Computed values

| Formula | Symmetry | Functional | Result |
|---|---|---|---|
| ordered Hf0.5Ti0.5Rh | Fm-3m, No. 225 | r2SCAN meta-GGA | ħω_p 6.11 eV; rms Fermi velocity ⟨v_F²⟩^(1/2) 4.48 ×10⁵ m/s; ρ0λ product 6.13 ×10⁻¹⁶ Ω m² |
| PdRhY2 | Pmc21, No. 26 | r2SCAN meta-GGA | ħω_p 3.42 eV; rms Fermi velocity ⟨v_F²⟩^(1/2) 4.03 ×10⁵ m/s; ρ0λ product 18.7 ×10⁻¹⁶ Ω m²; plasma frequency along the direction where it is lowest 3.15 eV; ωp,max 3.69 eV; ρ0λ along the best axis 16.2 ×10⁻¹⁶ Ω m² |
| Zn11PdBa | C2/m, No. 12 | r2SCAN meta-GGA | ħω_p 5.15 eV; rms Fermi velocity ⟨v_F²⟩^(1/2) 6.43 ×10⁵ m/s; ρ0λ product 13.2 ×10⁻¹⁶ Ω m²; plasma frequency along the direction where it is lowest 4.50 eV; ωp,max 6.00 eV; ρ0λ along the best axis 10.5 ×10⁻¹⁶ Ω m² |
| PtZrCa | P4/nmm, No. 129 | r2SCAN meta-GGA | ħω_p 3.69 eV; rms Fermi velocity ⟨v_F²⟩^(1/2) 4.32 ×10⁵ m/s; ρ0λ product 16.7 ×10⁻¹⁶ Ω m²; plasma frequency along the direction where it is lowest 1.99 eV; ωp,max 4.30 eV; ρ0λ along the best axis 12.4 ×10⁻¹⁶ Ω m² |